Simulation summary

formula; space group; case; functional; remark; result; experiment
rhombohedral Sr3AgSbO6; R-3c; electrons; HSE06+SOC; -; "maximum power factor divided by relaxation time at room temperature 2.5 ×10¹⁰ W/(m K² s); maximum power factor divided by relaxation time at 600 K 7.1 ×10¹⁰ W/(m K² s); maximum power factor divided by relaxation time at 900 K 13 ×10¹⁰ W/(m K² s)"; -
MgSnP2; I-42d; -; r2SCAN; -; "high-frequency edge of the phonon DOS 388 cm-1; highest LO phonon frequency at Γ 388 cm-1; average phonon frequency 232 cm-1; TD derived from the average phonon frequency 446 K; width of the widest forbidden frequency range between phonon bands 7 cm-1; vibrational energy at 0 K 43.2 meV atom⁻¹"; -
orthorhombic NiCoF4; Cmmm; at T = 300 K; r2SCAN+U; -; "cubic force at classical thermal amplitudes (% of harmonic) 20; four-phonon percentage of the total scattering rate of heat-carrying phonons 11; percentage of lattice thermal conductivity from wave-like tunnelling 2"; -
hexagonal Gd2O2S; P-3m1; -; r2SCAN; -; "distance to the convex hull 0.0 meV atom⁻¹; E_coh 6.76 eV/atom; density 7.33 g/cc"; density 7.34 g/cm³
tetragonal Ca4Al6CrO16; I-4; -; r2SCAN; signs depend on the cell's orientation; "Pockels tensor component r41 1.03 pm/V; Pockels tensor component r63 0.64 pm/V; Pockels tensor component r51 -0.41 pm/V; Pockels tensor component r13 -0.37 pm/V"; -
θ-TaN; P-6m2; -; r2SCAN; -; "thermal expansion coefficient along the a axis at room temperature 4.2 ppm/°C; axial thermal expansivity (1/b)(db/dT) at room temperature 4.2 ppm/°C; c-axis CTE at room temperature 4.3 ppm/°C"; TaN (phase not stated): linear thermal expansion coefficient 3.6 10⁻⁶/K (294 to 977 K, approximate), linear thermal expansion coefficient 3.6 10⁻⁶/K (300 to 973 K)
triclinic MgGaAlTeSe3; P1; holes; r2SCAN+SOC; -; "S at carrier concentration 1e+18 cm⁻³ and T = 900 K 765 uV/K; S at carrier concentration 1e+19 cm⁻³ and T = 900 K 566 uV/K; S at carrier concentration 1e+20 cm⁻³ and T = 900 K 369 uV/K; S at carrier concentration 1e+21 cm⁻³ and T = 900 K 175 uV/K"; -
hexagonal Sr2Pd6As3; P-62m; -; r2SCAN; -; room-temperature resistivity 27.0 uOhm cm; -
antifluorite Rb2Se; -; at T = 300 K; r2SCAN+rVV10; -; "cutoff frequency for 50% of the phonon heat transport in 100 nm grains 42 cm-1; cutoff frequency for 90% of the phonon heat transport in 100 nm grains 78 cm-1"; -
rhombohedral CaGeF6; R-3; at T = 300 K; r2SCAN; -; "lattice thermal conductivity κL 1.9 W/(m·K); κL (isotopically pure) 1.9 W/(m·K); lattice thermal conductivity κL for 100 nm grains 1.6 W/(m·K); thermal diffusivity of the lattice 0.80 mm²/s; constant-volume heat capacity 2.34 MJ/(m³ K); anharmonic phonon line width in % of frequency (heat-capacity-weighted average) 6.1"; -
rhombohedral Sr2BiIn3O8; R3m; at T = 300 K; r2SCAN; -; "cutoff frequency for 50% of the phonon heat transport in 100 nm grains 51 cm-1; cutoff frequency for 90% of the phonon heat transport in 100 nm grains 159 cm-1"; -
orthorhombic Cu2CdSnTe2S2; Fmm2; at T = 300 K; r2SCAN+rVV10; -; "cubic force at classical thermal amplitudes (% of harmonic) 22; four-phonon percentage of the total scattering rate of heat-carrying phonons 19; percentage of lattice thermal conductivity from wave-like tunnelling 2"; -